Computed values

r²SCAN+rVV10 predicts that Mg4Ni4GeSb3 [P-43m] has a width of the clear window above the lowest plasmon of 0.00 eV, a width of the hyperbolic range of photon energy of 0.00 eV, a chroma C* of 24, a lightness L* of 65, a redness a* of 21 and a yellowness b* of 13.
r²SCAN gives SrSc4O6 [Cmcm] a width of the clear window above the lowest plasmon of 2.89 eV, a width of the hyperbolic range of photon energy of 0.69 eV, a chroma C* of 66, a lightness L* of 59, a redness a* of 24 and a yellowness b* of 62.
r²SCAN gives LaHfN2 [Fd-3m] a width of the clear window above the lowest plasmon of 0.18 eV, a width of the hyperbolic range of photon energy of 0.00 eV, a chroma C* of 55, a lightness L* of 51, a redness a* of 55 and a yellowness b* of 6.
r²SCAN gives Ti4Ge2N7 [R-3m] a width of the clear window above the lowest plasmon of 0.00 eV, a width of the hyperbolic range of photon energy of 0.51 eV, a chroma C* of 18, a lightness L* of 42, a redness a* of 9 and a yellowness b* of -16.
r²SCAN gives CaY2Te3 [Immm] a width of the clear window above the lowest plasmon of 0.00 eV, a width of the hyperbolic range of photon energy of 0.00 eV, a chroma C* of 18, a lightness L* of 39, a redness a* of 13 and a yellowness b* of -13.
r²SCAN predicts that Ba3AgBi4O12 [Im-3] has a width of the clear window above the lowest plasmon of 0.66 eV, a width of the hyperbolic range of photon energy of 0.00 eV, a chroma C* of 23, a lightness L* of 29, a redness a* of -9 and a yellowness b* of -21.
r²SCAN predicts that Ba6O5 [P4/mmm] has a width of the clear window above the lowest plasmon of 0.00 eV, a width of the hyperbolic range of photon energy of 0.00 eV, a chroma C* of 16, a lightness L* of 40, a redness a* of 13 and a yellowness b* of 8.
r²SCAN predicts that Ba4PbBi3O12 [R-3] has a width of the clear window above the lowest plasmon of 0.71 eV, a width of the hyperbolic range of photon energy of 0.00 eV, a chroma C* of 18, a lightness L* of 34, a redness a* of -6 and a yellowness b* of -17.